Calculated properties

[optB88-vdW//rev-vdW-DF2] surface-bound CH₂CCHC(CH₂)OH on PtSi (011) in the b < a < c axis setting, Si-terminated (remark: the same calculation in rev-vdW-DF2 missed its lab check on binding energies): harmonic free energy of adsorption at 10 Pa (200 °C) = -1.57 eV, harmonic free energy of adsorption at 10 Pa (300 °C) = -1.27 eV, harmonic free energy of adsorption at 10 Pa (400 °C) = -0.98 eV
[r2SCAN+rVV10//rev-vdW-DF2] Al(CH₃CH(CH₂)CH₃)Br₂* on Al-terminated γ-TiAl(110) (remark: the same calculation in rev-vdW-DF2 missed its lab check on binding energies; the slab's lower magnetic state isn't used): harmonic free energy of adsorption at 10 Pa (200 °C) = -0.66 eV, harmonic free energy of adsorption at 10 Pa (300 °C) = -0.38 eV, harmonic free energy of adsorption at 10 Pa (400 °C) = -0.10 eV
[r2SCAN+rVV10//rev-vdW-DF2] CH3Br adsorbed on Al/Sc-terminated Al3Sc(111) (remark: the same calculation in rev-vdW-DF2 missed its lab check on binding energies): harmonic free energy of adsorption at 10 Pa (200 °C) = 0.41 eV, harmonic free energy of adsorption at 10 Pa (300 °C) = 0.62 eV, harmonic free energy of adsorption at 10 Pa (400 °C) = 0.83 eV
[RPBE//rev-vdW-DF2] HF adsorbed on Al-terminated Al3Ti(110) (remark: the same calculation in rev-vdW-DF2 missed its lab check on binding energies): harmonic free energy of adsorption at 10 Pa (200 °C) = 0.74 eV, harmonic free energy of adsorption at 10 Pa (300 °C) = 0.92 eV, harmonic free energy of adsorption at 10 Pa (400 °C) = 1.09 eV
[r2SCAN+rVV10//rev-vdW-DF2] AlF adsorbed on the W (110) facet (remark: the same calculation in rev-vdW-DF2 missed its lab check on binding energies): harmonic free energy of adsorption at 10 Pa (200 °C) = -2.06 eV, harmonic free energy of adsorption at 10 Pa (300 °C) = -1.83 eV, harmonic free energy of adsorption at 10 Pa (400 °C) = -1.60 eV
[rev-vdW-DF2] SiCl₃N(C(CH₃)(NCH(CH₃)₂))(CH(CH₃)₂) on a CoSi(100) surface with Co and Si atoms in its terminating layer (remark: this method missed its lab check on binding energies; a lower, chelated state may have been missed): harmonic free energy of adsorption at 10 Pa (200 °C) = 0.56 eV, harmonic free energy of adsorption at 10 Pa (300 °C) = 0.86 eV, harmonic free energy of adsorption at 10 Pa (400 °C) = 1.15 eV
[r2SCAN+rVV10//rev-vdW-DF2] PhEt adsorbed on Ru(10-15), PhEt: ethylbenzene (remark: the same calculation in rev-vdW-DF2 missed its lab check on binding energies): harmonic free energy of adsorption at 10 Pa (200 °C) = -1.81 eV, harmonic free energy of adsorption at 10 Pa (300 °C) = -1.52 eV, harmonic free energy of adsorption at 10 Pa (400 °C) = -1.24 eV
[rev-vdW-DF2] cyclo[CH(CH2CH3)CH2CH2CH2CH2CH2] adsorbed on Mo(111) (remark: this method missed its lab check on binding energies): harmonic free energy of adsorption at 10 Pa (200 °C) = 0.46 eV, harmonic free energy of adsorption at 10 Pa (300 °C) = 0.71 eV, harmonic free energy of adsorption at 10 Pa (400 °C) = 0.96 eV
[rev-vdW-DF2] Al(CH₃)₂Br on Al-terminated Al₃Ta(110) (remark: this method missed its lab check on binding energies): harmonic free energy of adsorption at 10 Pa (200 °C) = -0.16 eV, harmonic free energy of adsorption at 10 Pa (300 °C) = 0.13 eV, harmonic free energy of adsorption at 10 Pa (400 °C) = 0.41 eV
[r2SCAN+rVV10//rev-vdW-DF2] Mo((CH3)3CN)2(N(CH3)2)2 adsorbed on Si-terminated Mo3Si(110) (remark: the same calculation in rev-vdW-DF2 missed its lab check on binding energies): harmonic free energy of adsorption at 10 Pa (200 °C) = -1.38 eV, harmonic free energy of adsorption at 10 Pa (300 °C) = -0.97 eV, harmonic free energy of adsorption at 10 Pa (400 °C) = -0.57 eV
[r2SCAN+rVV10//rev-vdW-DF2] MoF₅ on Si-terminated Mo₅Si₃(110) (remark: the same calculation in rev-vdW-DF2 missed its lab check on binding energies; some starts fell apart, so it may be short-lived): harmonic free energy of adsorption at 10 Pa (200 °C) = -1.35 eV, harmonic free energy of adsorption at 10 Pa (300 °C) = -1.04 eV, harmonic free energy of adsorption at 10 Pa (400 °C) = -0.74 eV
[RPBE//rev-vdW-DF2] O3 adsorbed on Ir(111) (remark: the same calculation in rev-vdW-DF2 missed its lab check on binding energies; some starts fell apart, so it may be short-lived): harmonic free energy of adsorption at 10 Pa (200 °C) = -0.53 eV, harmonic free energy of adsorption at 10 Pa (300 °C) = -0.28 eV, harmonic free energy of adsorption at 10 Pa (400 °C) = -0.04 eV
[optB88-vdW//rev-vdW-DF2] SiH₃N(CH₃)₂ adsorbed on the (131) surface of C54-phase TiSi₂ with mixed Si/Ti termination (lattice parameters a < b < c) (remark: the same calculation in rev-vdW-DF2 missed its lab check on binding energies; some starts fell apart, so it may be short-lived): harmonic free energy of adsorption at 10 Pa (200 °C) = -0.39 eV, harmonic free energy of adsorption at 10 Pa (300 °C) = -0.10 eV, harmonic free energy of adsorption at 10 Pa (400 °C) = 0.18 eV
[RPBE//rev-vdW-DF2] RuF₄ on Al-terminated RuAl(100) (remark: the same calculation in rev-vdW-DF2 missed its lab check on binding energies): harmonic free energy of adsorption at 10 Pa (200 °C) = -5.63 eV, harmonic free energy of adsorption at 10 Pa (300 °C) = -5.33 eV, harmonic free energy of adsorption at 10 Pa (400 °C) = -5.03 eV
[rev-vdW-DF2] WCl₅/t-WSi₂(112) (Si-terminated) (remark: this method missed its lab check on binding energies): harmonic free energy of adsorption at 10 Pa (200 °C) = -1.45 eV, harmonic free energy of adsorption at 10 Pa (300 °C) = -1.17 eV, harmonic free energy of adsorption at 10 Pa (400 °C) = -0.88 eV
[optB88-vdW//rev-vdW-DF2] cyclo[C(CH₂CH₃)(SiH₃)CHCHCHCH](ads) on NiSi₂(111), Si-terminated (remark: the same calculation in rev-vdW-DF2 missed its lab check on binding energies): harmonic free energy of adsorption at 10 Pa (200 °C) = 0.46 eV, harmonic free energy of adsorption at 10 Pa (300 °C) = 0.76 eV, harmonic free energy of adsorption at 10 Pa (400 °C) = 1.05 eV
[optB88-vdW//rev-vdW-DF2] SiCl₂(ads) on NiSi(111) with Ni/Si termination (remark: the same calculation in rev-vdW-DF2 missed its lab check on binding energies): harmonic free energy of adsorption at 10 Pa (200 °C) = -1.07 eV, harmonic free energy of adsorption at 10 Pa (300 °C) = -0.81 eV, harmonic free energy of adsorption at 10 Pa (400 °C) = -0.56 eV
[r2SCAN+rVV10//rev-vdW-DF2] adsorbed (CH₃)₃CNH₂ on β-phase Mo₂N(001) with a mixed Mo–N termination (remark: the same calculation in rev-vdW-DF2 missed its lab check on binding energies): harmonic free energy of adsorption at 10 Pa (200 °C) = -0.42 eV, harmonic free energy of adsorption at 10 Pa (300 °C) = -0.16 eV, harmonic free energy of adsorption at 10 Pa (400 °C) = 0.10 eV
[rev-vdW-DF2] SiCl₃N(CH₃)₂/t-MoSi₂(112) (Si-terminated) (remark: this method missed its lab check on binding energies): harmonic free energy of adsorption at 10 Pa (200 °C) = 0.49 eV, harmonic free energy of adsorption at 10 Pa (300 °C) = 0.78 eV, harmonic free energy of adsorption at 10 Pa (400 °C) = 1.07 eV
[r2SCAN+rVV10//rev-vdW-DF2] SiH₄ adsorbed on the Co (0001) facet (remark: the same calculation in rev-vdW-DF2 missed its lab check on binding energies; some starts fell apart, so it may be short-lived): harmonic free energy of adsorption at 10 Pa (200 °C) = -1.04 eV, harmonic free energy of adsorption at 10 Pa (300 °C) = -0.83 eV, harmonic free energy of adsorption at 10 Pa (400 °C) = -0.62 eV
[rev-vdW-DF2] Ni(CH₂CHCH₂)₂ adsorbed on Ni-terminated δ-Ni₂Si(100) (axes b < a < c) (remark: this method missed its lab check on binding energies): harmonic free energy of adsorption at 10 Pa (200 °C) = -1.50 eV, harmonic free energy of adsorption at 10 Pa (300 °C) = -1.21 eV, harmonic free energy of adsorption at 10 Pa (400 °C) = -0.93 eV
[rev-vdW-DF2] SiF₂ on Si-terminated NbSi₂(10-12) (remark: this method missed its lab check on binding energies): harmonic free energy of adsorption at 10 Pa (200 °C) = -0.55 eV, harmonic free energy of adsorption at 10 Pa (300 °C) = -0.30 eV, harmonic free energy of adsorption at 10 Pa (400 °C) = -0.06 eV
[r2SCAN+rVV10//rev-vdW-DF2] Zn(C2H5)(dmap) adsorbed on Ni(111), dmap: 1-dimethylamino-2-propoxide (remark: the same calculation in rev-vdW-DF2 missed its lab check on binding energies): harmonic free energy of adsorption at 10 Pa (200 °C) = -1.34 eV, harmonic free energy of adsorption at 10 Pa (300 °C) = -1.04 eV, harmonic free energy of adsorption at 10 Pa (400 °C) = -0.74 eV
[RPBE//rev-vdW-DF2] C2H4 adsorbed on Rh(211) (remark: the same calculation in rev-vdW-DF2 missed its lab check on binding energies): harmonic free energy of adsorption at 10 Pa (200 °C) = 0.25 eV, harmonic free energy of adsorption at 10 Pa (300 °C) = 0.49 eV, harmonic free energy of adsorption at 10 Pa (400 °C) = 0.73 eV
[RPBE//rev-vdW-DF2] AlCp adsorbed on Al/Ir-terminated IrAl(110) (remark: the same calculation in rev-vdW-DF2 missed its lab check on binding energies): harmonic free energy of adsorption at 10 Pa (200 °C) = -1.41 eV, harmonic free energy of adsorption at 10 Pa (300 °C) = -1.16 eV, harmonic free energy of adsorption at 10 Pa (400 °C) = -0.92 eV
[optB88-vdW//rev-vdW-DF2] CH₃OH adsorbed on Al-terminated theta-CuAl₂(001) (remark: the same calculation in rev-vdW-DF2 missed its lab check on binding energies): harmonic free energy of adsorption at 10 Pa (200 °C) = 0.37 eV, harmonic free energy of adsorption at 10 Pa (300 °C) = 0.61 eV, harmonic free energy of adsorption at 10 Pa (400 °C) = 0.84 eV
[rev-vdW-DF2] SiH3OC(CH3)(CHC(CH3)(O)) adsorbed on Sc/Si-terminated ScSi(010) (axes c < a < b) (remark: this method missed its lab check on binding energies; the program warned about an electronic state; a lower, chelated state may have been missed): harmonic free energy of adsorption at 10 Pa (200 °C) = -2.00 eV, harmonic free energy of adsorption at 10 Pa (300 °C) = -1.67 eV, harmonic free energy of adsorption at 10 Pa (400 °C) = -1.35 eV
[optB88-vdW//rev-vdW-DF2] CH₄(ads) on RhAl(110) with Al/Rh termination (remark: the same calculation in rev-vdW-DF2 missed its lab check on binding energies): harmonic free energy of adsorption at 10 Pa (200 °C) = 0.63 eV, harmonic free energy of adsorption at 10 Pa (300 °C) = 0.78 eV, harmonic free energy of adsorption at 10 Pa (400 °C) = 0.92 eV
[rev-vdW-DF2] SiH₃Cl on Si-terminated CoSi₂(111) (remark: this method missed its lab check on binding energies): harmonic free energy of adsorption at 10 Pa (200 °C) = 0.79 eV, harmonic free energy of adsorption at 10 Pa (300 °C) = 1.00 eV, harmonic free energy of adsorption at 10 Pa (400 °C) = 1.21 eV
[rev-vdW-DF2] Si3H8 adsorbed on Si-terminated ZrSi2(021) (axes c < a < b) (remark: this method missed its lab check on binding energies; a pose with a barely broken bond is lower; some starts fell apart, so it may be short-lived): harmonic free energy of adsorption at 10 Pa (200 °C) = 0.55 eV, harmonic free energy of adsorption at 10 Pa (300 °C) = 0.82 eV, harmonic free energy of adsorption at 10 Pa (400 °C) = 1.10 eV
[r2SCAN+rVV10//rev-vdW-DF2] SiH₃I adsorbed on the Cu (111) facet (remark: the same calculation in rev-vdW-DF2 missed its lab check on binding energies): harmonic free energy of adsorption at 10 Pa (200 °C) = 0.07 eV, harmonic free energy of adsorption at 10 Pa (300 °C) = 0.33 eV, harmonic free energy of adsorption at 10 Pa (400 °C) = 0.57 eV
[r2SCAN+rVV10//rev-vdW-DF2] Al(N(CH3)2)3 adsorbed on Al/Ni-terminated NiAl(110) (remark: the same calculation in rev-vdW-DF2 missed its lab check on binding energies): harmonic free energy of adsorption at 10 Pa (200 °C) = -1.23 eV, harmonic free energy of adsorption at 10 Pa (300 °C) = -0.92 eV, harmonic free energy of adsorption at 10 Pa (400 °C) = -0.61 eV